DFT results

formula, space group, case, lab value, theory, remark, result
Ge3Si, P3m1, +0.75% biaxial strain in the (0001) plane, -, Tersoff (force field), without LO-TO splitting, highest zone-center phonon 426 cm-1
Ti2ZrMoC4, C2/m, -1.5% biaxial strain in the (001) plane, -, r2SCAN meta-GGA, -, "density of states within about 0.2 eV of the Fermi level 0.324 states/eV per atom; energy relative to the unstrained cell 9.724 meV/atom; mean in-plane stress, positive in tension -9.611 GPa"
15R-SiC, -, -, "highest zone-centre phonon = 965 cm⁻¹ (15R, Raman)", MACE-MPA-0 (machine-learned potential), without LO-TO splitting, highest zone-center phonon 863 cm-1
BaMg2, P63/mmc, -, -, MACE-MPA-0 (machine-learned potential), -, lowest optical phonon at the zone centre (negative if imaginary) 39.68 cm⁻¹
Pb4S2SeTe, Pmmm, -, -, DFT (PBEsol), -, volume 28 Å³/atom
SnSiGe2, P3m1, -3% uniaxial strain along [11-20], -, DFT-LDA, -, mean transverse strain 0.671 %
PbSiC2, P3m1, -, -, DFT-LDA, -, volume 14 Å³/atom
Bi2Sr2CaCu2O8, I4/mmm, -, -, LDA (VWN), doubtful, density of states within about 0.4 eV of the Fermi level 0.166 states/eV per atom